| formula | theory | minimum distance across the interface d_min [Å] | interface dipole [eV] |
|---|---|---|---|
| film of cubic TiC(100) on rock-salt NiO(100) | r2SCAN+rVV10 | 2.10 | 0.768 |
| film of rutile IrO₂(100) on hexagonal MoTe₂(0001) | r2SCAN+rVV10 | 2.66 | 1.57 |
| film of fcc Pt(100) on γ-Bi₂MoO₆(110) | r2SCAN+rVV10 | 2.05 | 0.941 |
| film of fcc Al(111) on paraelectric BaAl₂O₄(101̄0), fit 2 | r2SCAN+rVV10 | 1.88 | 0.669 |
| film of rhombohedral Ni₃S₂(101̄1) on rhombohedral MoS₂(0001) | r2SCAN+rVV10 | 2.42 | -0.141 |
| Fm-3m Ag(110) on Pnma CaMnO3(100) | r2SCAN+rVV10 | 2.18 | -1.82 |
| film of hexagonal Nb₃S₄(101̄0) on perovskite CaSnO₃(001) | r2SCAN+rVV10 | 1.97 | -0.111 |
| film of fcc Al(100) on orthorhombic Cs₂S₃(110) | r2SCAN+rVV10 | 2.27 | 0.947 |
| Fm-3m Pd(110) on Pnma LaRhO3(100) | r2SCAN+rVV10 | 1.95 | 0.270 |
| film of cubic NbO(110) on cubic Ca₃BiN(110) | r2SCAN+rVV10 | 1.86 | 1.08 |
| Fd-3m LiGa(110) on F-43m CdSe(110), fit 2 | r2SCAN+rVV10 | 2.49 | -0.264 |
| film of rhombohedral PdCoO₂(0001) on hexagonal Al₅C₃N(0001) | r2SCAN+rVV10 | 2.30 | 1.14 |